Calculated properties

rutile TiO2 [P4_2/mnm, #136], Al substituting for Ti, spin state with total moment 2 μB for defect charge +1 and 1 μB for defect charge 0 by HISS + one-dimensional multiphonon theory with HSE06 coupling (remark: depends on the cell's size; from an extrapolated curve; other routes probably dominate; such values missed their lab check badly, and real capture can be far faster) => direct multiphonon capture cross-section at 300 K (electron capture at charge +1) 2e-24 cm²
alpha-quartz SiO2 [P3221], Al on Si's site next to interstitial H, net spin 1 μB at charge +1 and 0 μB at charge 0 by DD-r²SCAN + one-dimensional multiphonon theory with HSE06 coupling (remark: from an extrapolated curve; such values missed their lab check badly, and real capture can be far faster) => direct multiphonon capture cross-section at 300 K (hole capture at charge 0) 6.5e-15 cm²
4H-SiC [P6_3mc, #186], pair made of a H interstitial and P substituting for C, C k-site, spin moment 0 μB at q = +2, 1 μB at q = +1, not the ground-state structure at q = +1 but a metastable one by r²SCAN + one-dimensional multiphonon theory with HSE06 coupling (remark: one charge is never the lowest (negative U); it has rearranged away from the named sites; the pair isn't bound at some charges; from an extrapolated curve; near or past the s-wave limit, so it only shows fast capture; such values missed their lab check badly, and real capture can be far faster) => direct multiphonon capture cross-section at 300 K (electron capture at charge +2) 1.4e-12 cm²
InGaZnO4 [P2/m, #10], pair made of a Zn-on-Ga antisite defect and Sn substituting for In, cation-ordered model, 6-fold O-coordinated In site, mean neighbour distance 2.19 Å, spin moment 1 μB at charge +1 and 0 μB at charge 0 by DD-r²SCAN + one-dimensional multiphonon theory with HSE06 coupling (remark: the carrier changes its orbital on the way; from an extrapolated curve; such values missed their lab check badly, and real capture can be far faster) => direct multiphonon capture cross-section at 300 K (hole capture at charge 0) 7.4e-16 cm²
monoclinic HfO2, pair made of a H interstitial and Ti substituting for Hf, total magnetization (μB): 0 for q = -1, 1 for q = -2, metastable minimum for q = -1 by r²SCAN + one-dimensional multiphonon theory with HSE06 coupling (remark: one charge is never the lowest (negative U); the pair isn't bound at some charges; from an extrapolated curve; depends on where the coupling is taken; such values missed their lab check badly, and real capture can be far faster) => direct multiphonon capture cross-section at 300 K (electron capture at charge -1) 2e-17 cm²
Si, pair made of a native Si interstitial and a substitutional Pt impurity, spin state with total moment 1 μB for defect charge +1 and 0 μB for defect charge 0 by DD-r²SCAN + one-dimensional multiphonon theory with HSE06 coupling (remark: it has rearranged away from the named sites; from an extrapolated curve; near or past the s-wave limit, so it only shows fast capture; such values missed their lab check badly, and real capture can be far faster) => direct multiphonon capture cross-section at 300 K (hole capture at charge 0) 4e-14 cm²
wurtzite AlN [P63mc], Tc on Al's site, net spin 4 μB at charge 0 and 5 μB at charge -1, in a metastable form at charge 0 by DD-r²SCAN + one-dimensional multiphonon theory with HSE06 coupling (remark: such values missed their lab check badly, and real capture can be far faster) => direct multiphonon capture cross-section at 300 K (electron capture at charge 0) 3.7e-22 cm²
wurtzite GaN [P63mc], Fe on Ga's site next to In on Ga's site, net spin 4 μB at charge +1 and 5 μB at charge 0 by DD-r²SCAN + one-dimensional multiphonon theory with HSE06 coupling (remark: from an extrapolated curve; such values missed their lab check badly, and real capture can be far faster) => direct multiphonon capture cross-section at 300 K (hole capture at charge 0) 1.8e-14 cm²